Computed values

At the PBEsol+DMFT level, Mo-site Ag in rhombohedral MoB2 (1 in every 8 substituted) shows a largest persistent d-electron local moment in the paramagnet of 0.116 Bohr magnetons and a largest instantaneous d-shell moment m_inst of 1.731 Bohr magnetons.

According to LDA, Na2TcI6 (R-3) (remark: doubtful: it includes the strain energy of another functional's geometry) has a formation enthalpy of -0.86 eV per atom.

According to r²SCAN, a (100)-oriented surface of NiS2 (Pnnm) (9.0 Å thick) has a mean nearest-neighbour distance of 2.123 Å, a slab thickness d between the centres of the outermost atoms of 8.396 Å and a shortest interatomic distance of 2.037 Å.

At the HISS level, Bi substituting for Sc in Sc2AsSe (P63/mmc) (6.25% Bi) shows a density of states N(E) averaged over approximately E_F ± 0.4 eV of 0.351 states/eV per atom.

According to r²SCAN, a (100)-oriented surface of Sr2PtZn (P21/m) (11.5 Å thick) (remark: doubtful) has a density of states N(E) averaged over approximately E_F ± 0.2 eV of 0.439 states/eV per atom.

According to HSE, PtPd12Sn3 (P4/mmm) has a calculated HOMO-LUMO energy gap ΔE_HL of 0.000 eV.

At the r²SCAN level, InGa3Sc2N6 (R3) shows a V/N of 13.1 Å3/atom.

At the r²SCAN level, a (010)-oriented surface of Zr2TiN2 (C2/m) (9.2 Å thick) shows a mean nearest-neighbour distance of 2.115 Å, a slab thickness d between the centres of the outermost atoms of 7.148 Å and a shortest interatomic distance of 2.032 Å.